First-principles data

We ran PET-OMAD-S (machine-learned potential) on monoclinic Zn3CdHg4Te8 (Cm) and found that its highest phonon frequency at q = 0 for the cell used in the calculation is 179.4 cm^-1 and its enthalpy of mixing ΔH_mix from the P3m1 end members CdHgTe2 and ZnHgTe2 is 1.281 meV/atom.
When a tetragonal MnCo5Zn2(100) slab (I4/mmm) (6.0 Å film) is calculated with DFT-HSE06, the density of states within about 0.2 eV of the Fermi energy is 0.256 states/eV per atom, the spin polarization ratio near the Fermi energy is 18.44 % and the largest local magnetic moment (spin contribution) is 3.929 Bohr magnetons.
When an In dopant on an Au site (In_Au) in hexagonal NbAu2 (P6/mmm) (1 in 18) is calculated with DFT-HSE06, the density of states within about 0.4 eV of the Fermi energy is 0.363 states/eV per atom.
When orthorhombic NbCo6Al5 (Cmmm) is calculated with DFT-r2SCAN, the density of states within about 0.4 eV of the Fermi energy is 0.397 states/eV per atom, the spin polarization ratio near the Fermi energy is 48.05 % and the largest local magnetic moment (spin contribution) is 0.628 Bohr magnetons.
We ran DFT-r2SCAN on a neutral Fe-on-Se antisite (Fe_Se) in rhombohedral Rb2FeSe2O6 (R-3m) (44-atom cell) and found that its mean outward displacement of first-shell atoms from the defect site is 0.233 Å and its maximum host-atom displacement Δr_max is 0.289 Å.
We ran DFT-HSE06 on the (001) surface of Zn2WO4 (C2/c) (10.8 Å film) (remark: doubtful: this method may have relaxed the cell to another structure than the given one) and found that its calculated E_g (direct) is 2.630 eV.
When tetragonal Zr2NbPt9 (P4/mmm) is calculated with TASK (remark: doubtful: the average over energy may be far from the value at the Fermi level itself, and can even change the other way), the density of states within about 0.4 eV of the Fermi energy is 0.602 states/eV per atom.
We ran DFT-HSE06 on a neutral vacancy on the Ag sublattice (V_Ag) in tetragonal Pd5Ag4 (I4/mmm) (27-atom cell) and found that its density of states within about 0.4 eV of the Fermi energy is 0.413 states/eV per atom.
When trigonal NbV2S6 (P-31m) is calculated with DFT (LDA), the total magnetic moment per atom is 0.1 Bohr magnetons per atom.
When a Se dopant on a P site (Se_P) in a sheet of GeP (1 in 24) is calculated with N12 (remark: doubtful), the work function is 4.1 eV.
We ran HISS on triclinic Co2Ni3Ru3Ge2Si6 (P1) (remark: doubtful: it includes the strain energy of another functional's geometry) and found that its enthalpy of mixing ΔH_mix from the R3 end members CoNi3GeSi3 and CoRu3GeSi3 is 5.588 meV/atom.
We ran SCAN+rVV10 on the (001) surface of CaGeO3 perovskite (Pnma) (10.5 Å film) and found that its ionization energy is 6.5 eV.
We ran optPBE-vdW on Y substituting for La (11-fold site) in La2CoGe2 (C2/m) (1 in 12) (remark: doubtful: it includes the strain energy of another functional's geometry) and found that its ΔE_sub is 0.1 eV.
When an I dopant on a Se site (I_Se) in rhombohedral KAcSeTe (R3m) (1 in 7) is calculated with DFT-PBEsol, the calculated largest energy gap near the Fermi level is 1.863 eV and the calculated HOMO-LUMO energy gap ΔE_HL is 0.000 eV.
When a neutral vacancy on the Se sublattice (V_Se) (site 3 of 7) in monoclinic TaMo3Se7Te (Cm) (24-atom cell, from the pure elements) is calculated with r2SCAN+rVV10, the defect formation energy is 3.2 eV.
When As substituting for Se (site 4 of 6) in Cd5HgSe6 (Cm) (1 in 18) is calculated with SevenNet-0+D3(BJ) (machine-learned potential), the ΔE_sub is 1.4 eV.
We ran DFT-HSE06 on trigonal RbFeS2O8 (P-3) (remark: not the ground state) and found that its length of lattice vector a is 4.905 Å and its lattice parameter c is 8.513 Å.
When a Si dopant on a B site (Si_B) in rhombohedral Ba2MgB2O6 (R-3m) (25% Si) is calculated with DFT-PBEsol, the length of lattice vector a is 5.437 Å, the lattice parameter c is 16.09 Å, the average nearest-neighbor distance at the 3-coordinate dopant site is 1.618 Å and the relative change in volume per atom is 2.428 %.
We ran DFT-r2SCAN on Ag substituting for Pt (4-fold site) in Sr2RuPt3Ge4 (P-4m2) (1 in 9) and found that its ΔE_sub is 1.9 eV.
When a Ga dopant on a Pd site (Ga_Pd) in tetragonal TiPd2 (I4/mmm) (1 in 18) is calculated with DFT-HSE06, the ΔE_sub is -0.7 eV.
When the (001) surface of NaReO4 (I41/a) (11.5 Å film) is calculated with HSE06@PBE, the calculated band gap is 5.2 eV.
We ran PET-OMat-S (machine-learned potential) on orthorhombic AgCu2AuSn2 (Cmcm) and found that its enthalpy of formation is 0.0 eV per atom.
When cubic Ni6In2C (Fm-3m) is calculated with DFT-PBEsol, the calculated band gap is 0.0 eV.
When tetragonal TiNbMo6 (P4/mmm) is calculated with PET-MAD-S 1.6 (machine-learned potential), the cell volume per atom is 16 Å3/atom.
We ran DFT-PBEsol on Pb substituting for Bi in Ba2SnBiO6 (Fm-3m) (1 in 4) and found that its ΔE_sub is 0.4 eV.
We ran DFT-HSE06 on Cs3AgO (P63/mmc) and found that its calculated band gap is 2.2 eV.
When a neutral vacancy on the As sublattice (V_As) (site 2 of 6) in trigonal In2GaAl3As6 (P3m1) (36-atom cell) is calculated with DD-RSH-CAM (remark: doubtful), the total spin moment per cell is 1 Bohr magnetons.
When a neutral vacancy on the Cu sublattice (V_Cu) (site 1 of 4) in tetragonal PtPd2Cu9 (P4/mmm) (48-atom cell) is calculated with HSE12, the density of states within about 0.4 eV of the Fermi energy is 0.225 states/eV per atom.
We ran DFT-PBEsol on rhombohedral CaRuGa2 (R-3m) and found that its incompressibility is 76 GPa.
We ran DFT-PBEsol on a Ta dopant on a Nb site (Ta_Nb) in tetragonal Ti2NbZn (P4/mmm) (1 in 8) and found that its ΔE_sub is 0.1 eV.
When a tetragonal IrPt(100) slab (P4/nmm) (5.5 Å film) is calculated with DFT-r2SCAN, the avg. NN distance r_NN is 2.534 Å, the film thickness measured between the outermost atomic centers is 3.901 Å and the smallest interatomic separation is 2.476 Å.
When BaY3Ru (Pmma) is calculated with DFT-r2SCAN, the density of states within about 0.2 eV of the Fermi energy is 0.862 states/eV per atom.